Computed values

| Crystal | Space group | Case | Theory | Remark | ²⁹Si isotropic hyperfine coupling constant [MHz] | A_dip(²⁹Si) (A∥ = A_iso + 2A_dip) [MHz] |
|---|---|---|---|---|---|---|
| diamond cubic Si | Fd-3m | vacancy of Si next to a vacancy of Si, charge -1, spin 1/2, about Cs symmetry, nucleus: Si with 4 Si at 2.36 to 2.40 Å, 4.32 Å from the atom with the most spin, mean of 2 alike | PBEsol on HSE06 geometries | the ground state is unsure; may not be the lowest state of this charge; another electronic state than HSE06's; may be spin-contaminated; not the lowest state that a search found; the isotropic part lacks core polarization | -21.5 | -3.49 |
| 4H-CSi | - | Hᵢ-P_Si associate, 4H polytype, charge +1, spin 1/2, on the hexagonal site of Si, about C3v symmetry, nucleus: Si with 4 C at 1.87 to 1.92 Å, 3.15 Å from the atom with the most spin, mean of 6 alike | r2SCAN on HSE06 geometries | this charge is never the stable one; the isotropic part lacks core polarization | -8.85 | -1.55 |